Computed values

Within DD-RSH-CAM, AgAlSe2 in P-4m2 is found to have a calculated band gap Eg of 2.09 eV. Measurements on AgAlSe2 (chalcopyrite, I-42d) find a band gap of 2.55 eV.
Within DFT-PBEsol, Lu3O in P63/mcm (-1.6% biaxial strain in the (10-10) plane) is found to have a calculated band gap Eg of 0.00 eV.
monoclinic Ta2NbW8 in C2/m, monoclinic (at 6 GPa) was studied in optPBE-vdW, where its calculated band gap Eg equals 0.00 eV.
monoclinic C6H8Bi8S8 in C2/m, monoclinic (at 3 GPa) was studied in TASK, where its calculated band gap Eg equals 0.00 eV.
C16H24I4CuN2 in C2 was studied in DFT (LDA), where its calculated band gap Eg equals 0.42 eV.
tetragonal Al2SnS in I-42d, tetragonal was studied in DFT-PBEsol, where its calculated band gap Eg equals 0.84 eV.
triclinic C15H10O2 in P-1, triclinic (at 1 GPa) was studied in HSE06+D3(BJ), where its calculated band gap Eg equals 2.42 eV.
rocksalt TaC (+1.6% uniaxial strain along [110], other dimensions held) was studied in DFT-HSE06, where its calculated band gap Eg equals 0.00 eV.